Simulation summary

[DFT (r2SCAN)] rhombohedral IrV8Ta3 (R3m): Ta 5d partial density of states at the Fermi level per eV per Ta atom = 0.55, V 3d partial density of states at the Fermi level per eV per V atom = 0.67, Ir 5d partial density of states at the Fermi level per eV per Ir atom = 0.74
[DFT (r2SCAN)] tetragonal Ga2ZnRuLa (P4/mmm): La 5d partial density of states at the Fermi level per eV per La atom = 1.20, La 4f partial density of states at the Fermi level per eV per La atom = 0.089, Ru 4d partial density of states at the Fermi level per eV per Ru atom = 0.76, Zn 3d partial density of states at the Fermi level per eV per Zn atom = 0.013, Ga 4s partial density of states at the Fermi level per eV per Ga atom = 0.008, Ga 4p partial density of states at the Fermi level per eV per Ga atom = 0.22
[DFT (r2SCAN)] tetragonal Sn2IrRhCa (P4/nmm): Ca 3d partial density of states at the Fermi level per eV per Ca atom = 0.33, Rh 4d partial density of states at the Fermi level per eV per Rh atom = 0.31, Ir 5d partial density of states at the Fermi level per eV per Ir atom = 0.49, Sn 5s partial density of states at the Fermi level per eV per Sn atom = 0.043, Sn 5p partial density of states at the Fermi level per eV per Sn atom = 0.39
[r²SCAN+rVV10] FeTc2O8 (C2/m): Fe 3d partial density of states at the Fermi level per eV per Fe atom = 1.27, Tc 4d partial density of states at the Fermi level per eV per Tc atom = 0.30, O 2p partial density of states at the Fermi level per eV per O atom = 0.063